Calculated properties

compound & symmetry & theory & calculated bandgap [eV] \\
\hline
orthorhombic PaCaNaO4 & Imma & hybrid DFT (HSE06) & 5.2 \\
orthorhombic IrRhY2Si2 & Pmc2_1 & hybrid DFT (HSE06) & 0.0 \\
hexagonal Y2CuGeBi & P6_3/mmc & hybrid DFT (HSE06) & 0.0 \\
Y2Sc2In2O & I4/mmm & DFT (r2SCAN) & 0.0 \\
orthorhombic YBr2F & Immm & r2SCAN+rVV10 & 4.0 \\
monoclinic In3SbTe6 & P2_1/m & hybrid DFT (HSE06) & 0.4 \\
triclinic ZnHg2F8 & P-1 & hybrid DFT (HSE06) & 1.6 \\
monoclinic VKS2 & C2/c & hybrid DFT (HSE06) & 1.9 \\